dissociative attachment of a free electron to ZrF$_4$(OH$_2$) (gas phase, products ZrF$_3$(OH$_2$)⁻ and F) by ωB97M-V//ωB97X-D3(BJ) (remark: not checked against measurements) → thermodynamic energy threshold E$_{thr}$ at 0 K 6.04 eV
aqueous conversion of [Zn(C2H4O7P2)(H2O)3]²⁻ (distorted trigonal bipyramidal, singlet, ligand bound by 2 phosphoryl O, protonated at alcohol O) to [Zn(C2H5O7P2)(OH)(H2O)]²⁻ (tetrahedral, singlet, ligand bound by 2 phosphoryl O, protonated at alcohol O and phosphoryl O), balanced by liquid water; ligand, in any protonation state: 1-hydroxyethane-1,1-diphosphonate by LC-ωPBE-D3(BJ)/SMD//B3LYP-D4 with no outer waters (remark: not checked against measurements) → standard-state Gibbs free energy change (25 °C) -22.3 kJ mol⁻¹
a-SiO$_2$ slab with 4.1 surface OH per nm², reaction O-[C3H9Si]* + HfI4 → O-HfI3* + [C3H9Si]I at a full inhibitor layer of (dimethylamino)trimethylsilane (bound by SiMe3(NMe2) + H* → SiC3H9* + C2H7N; 2.8 per nm²), less one molecule per cell,, 1.45 nm² supercell by optB88-vdW//r2SCAN+rVV10 (remark: not checked against measurements; one patch of a glass that a learned potential made; the slab has a lower form) → reaction energy with the products still adsorbed, referenced to the separated reactants -0.38 eV, ΔE$_r$ for non-interacting reactants going to non-interacting products -0.29 eV
acetic acid adsorbed on Si(100)-(2×1), with one Cl on each dimer atom, coverage 0.85 per nm², intact by r2SCAN+rVV10 (remark: not checked against measurements) → ΔE$_{ads}$ (negative means binding) -0.30 eV
Ru [P63/mmc], step along [-12-10] (that of faces tilted towards (0001)) on the (10-11) surface, unreconstructed, terrace ending in a close pair of planes, one layer high, from the vicinal (20-23) surface with terraces 10.8 Å wide, second lowest-energy edge termination in PBEsol, whose least coordinated atom is Ru with 7 neighbours by PBEsol (remark: the same calculation in r2SCAN+rVV10 missed its lab check; depends on the convention for the terraces' area, here their perpendicular projection) → step formation energy E$_{step}$ per unit cell along the step 479 meV, step line energy 178.3 meV/Å
substitutional F at the O site in a-InGaZnO with In:Ga:Zn = 4:2:3, O site, original bond lengths 1.80 Å (Ga), 1.89 Å (Zn), 2.14 Å (In) by HSE06 (relaxed in HSE06) (remark: a learned potential made the glass; not checked against measurements; one site in one model; the ion has left its site, so it's more like an interstitial near a neutral vacancy) → (+1/-1) CTL below the CBM -0.63 eV
bare RuAl (110) substrate, surface Ru atom (bonded to 6 Al and 4 Ru, and to Cl of the adsorbate; 0.1 Å above the adsorbate-free surface's top heavy atom; one of 2 alike) beside reacted BCl3 (split into BCl2 (on Ru) and Cl (on Al and Ru)), θ = 1.00 nm⁻² by PBEsol ΔSCF on r2SCAN+rVV10 geometries (remark: its lab check passed, but had no case like this; other products may be lower) → Ru 3d5/2 binding energy shift relative to the substrate peak 0.00 eV
α-calcium difluoride, sodium interstitial (Na$_\text{i}$) by r2SCAN (remark: this charge state isn't settled) → d$_{NN}$(Na–F) at q = 0 2.26 angstrom
Si dangling bond (backed by two Si and one O) with added OH near the interface of La-doped HfO2/SiO2 on Si(001), 0.4 Å inside the Si from interface 4, where its bottom (001) surface meets SiO$_2$ by HSE06 (remark: one site in one model; shallow levels aren't counted; a lower structure may be missing) → defect charge stable across the Si bandgap 0.00 e
NH$_3$ adsorbed on the clean Ni(111) surface, associative (non-dissociative) adsorption at 1.20 nm⁻² by r2SCAN+rVV10 (remark: this method missed its lab check) → ΔE$_{ads}$ (negative means binding) -1.06 eV
wurtzite GaN [P63mc], interstitial W, net spin 1 μB at charge +3 and 2 μB at charge +2, in a metastable form at charge +2 by r2SCAN (remark: from an extrapolated curve; such barriers missed their lab check, and real ones can be far lower) → E$_b$,n (classical, CC diagram, q = +3 before capture) 0.05 eV, electron capture barrier from Marcus theory (initial charge state +3) 0.02 eV, classical h⁺ capture barrier (CCD curve crossing, q$_{initial}$ = +2) 0.31 eV, E$_b$ (Marcus), hole capture, q = +2 0.41 eV
amorphous Si$_3$N$_4$ film surface with NH$_2$ and NH site densities of 4.3 and 4.3 nm⁻², respectively, reaction [C4H10N]H* + HfCp(NMe2)3 → [C4H10N]Hf(C5H5)(NMe2)2* + HNMe2 (HfCp(NMe2)3 = (cyclopentadienyl)tris(dimethylamido)hafnium) at a full inhibitor layer of butylamine (bound by BuNH2 → C4H11N*; 1.7 per nm²), 1.16 nm² slab cell, gas phase at 10 Pa by transition-state theory on ωB97M-V//r2SCAN+rVV10 (remark: not checked against measurements; an unconfirmed saddle; its edge-sharing tetrahedra may be unusually reactive; one patch of a glass that a learned potential made; other bonds change too; the slab has a lower form; with estimated vibrations) → activation energy for reaction out of the adsorbed state from the Arrhenius equation at 250 °C 1.02 eV, log10 of the rate constant from the adsorbed state in s⁻¹ at 250 °C 2.1, log10 of the reaction probability per impingement at T = 250 °C -6.1
F-terminated amorphous Al$_2$O$_3$ (7.2 F nm⁻²), surface Al atom (bonded to F and 4 O, and to O of the adsorbate; 1.7 Å below the adsorbate-free surface's top heavy atom) beside intact adsorbed H2O, θ = 0.90 nm⁻² by r2SCAN+rVV10 (remark: one small patch, and a learned potential made the glass; the surface is metastable, as it has a lower form; a bond of the surface opens) → d(Al–F) 1.82 angstrom, shortest Al-O bond distance 1.83 angstrom, distance from Al to its farthest bonded O neighbor 2.13 angstrom, substrate–adsorbate bond distance d(Al–O) 1.95 angstrom
a-TiO$_2$ slab with 4.1 surface OH per nm², MoO2Cl2 adsorbed on a full inhibitor layer of acetic acid (bound by AcOH + OH* → C2H3O2* + H2O; 4.1 per nm²), less one molecule per cell,, 1.46 nm² supercell by transition-state theory on optB88-vdW//r2SCAN+rVV10 (remark: not checked against measurements; one patch of a glass that a learned potential made; with estimated vibrations) → Arrhenius activation energy of molecular desorption at 400 °C 0.97 eV, log10 of the rate constant for non-dissociative desorption in s⁻¹ at 250 °C 8.5, log10 of the rate constant for non-dissociative desorption in s⁻¹ at 400 °C 10.6, log10 of the rate constant for non-dissociative desorption in s⁻¹ at 550 °C 11.9
process AgI(g) + e⁻ → Ag⁺(g) + I(g) + 2e⁻ by r2SCAN-D4//ωB97X-D3(BJ) (remark: not checked against measurements; includes a large, rough spin-orbit shift) → thermodynamic energy threshold E$_{thr}$ at 0 K 10.22 eV
gas-phase ligand exchange SiH3N(CH3)2 + Zn(C2H5)2 → SiH3CH2CH3 + Zn(N(CH3)2)(C2H5) by ωB97M-V//ωB97X-D3(BJ) → Eckart tunnelling factor κ at 100 °C for the highest TS 1, Eckart tunnelling factor κ at 200 °C for the highest TS 1, Eckart tunnelling factor κ at 300 °C for the highest TS 1, Eckart tunnelling factor κ at 400 °C for the highest TS 1